At the an optimally tuned hybrid (PBE-based, with a spin-orbit correction) level, Ba2Cu2S3 (space group C2/m, monoclinic) shows an offset of the lowest direct gap above the band gap, calculated with the optimally tuned hybrid of 0.43 eV.

According to an optimally tuned hybrid (PBE-based, with a spin-orbit correction), chalcopyrite-type ZnGeP2 has an offset of the lowest direct gap above the band gap, calculated with the optimally tuned hybrid of 0.16 eV.

According to an optimally tuned hybrid (PBE-based, with a spin-orbit correction), MgSeO4 (space group Cmcm) has an offset of the lowest direct gap above the band gap, calculated with the optimally tuned hybrid of 0.09 eV.

At the an optimally tuned hybrid (PBE-based, with a spin-orbit correction) level, BaAg2GeS4 (space group I-42m, tetragonal) shows an offset of the lowest direct gap above the band gap, calculated with the optimally tuned hybrid of 0.44 eV.

At the an optimally tuned hybrid (PBE-based, with a spin-orbit correction) level, Ba3Ag2S4 (space group C2/m, monoclinic) shows an offset of the lowest direct gap above the band gap, calculated with the optimally tuned hybrid of 0.00 eV.

At the an optimally tuned hybrid (PBE-based, with a spin-orbit correction) level, chalcopyrite CuGaTe2 shows an offset of the lowest direct gap above the band gap, calculated with the optimally tuned hybrid of 0.00 eV.

At the an optimally tuned hybrid (PBE-based, with a spin-orbit correction) level, sulvanite-type Cu3VTe4 (space group P-43m, cubic) shows an offset of the lowest direct gap above the band gap, calculated with the optimally tuned hybrid of 0.35 eV.

According to an optimally tuned hybrid (PBE-based, with a spin-orbit correction), Sr6P3N (space group P21/c, monoclinic) has an offset of the lowest direct gap above the band gap, calculated with the optimally tuned hybrid of 0.01 eV.

According to an optimally tuned hybrid (PBE-based, with a spin-orbit correction), ZrSn2O6 (space group P42/mnm, tetragonal) has an offset of the lowest direct gap above the band gap, calculated with the optimally tuned hybrid of 0.00 eV.

At the an optimally tuned hybrid (PBE-based, with a spin-orbit correction) level, Ag2ZnGeS4 (space group I-42m, tetragonal) shows an offset of the lowest direct gap above the band gap, calculated with the optimally tuned hybrid of 0.00 eV.

At the an optimally tuned hybrid (PBE-based, with a spin-orbit correction) level, Ga2Al4O9 (space group P-3c1, trigonal) shows an offset of the lowest direct gap above the band gap, calculated with the optimally tuned hybrid of 0.04 eV.

According to an optimally tuned hybrid (PBE-based, with a spin-orbit correction), Cu3PS4 (space group Pmn21, orthorhombic) has an offset of the lowest direct gap above the band gap, calculated with the optimally tuned hybrid of 0.08 eV.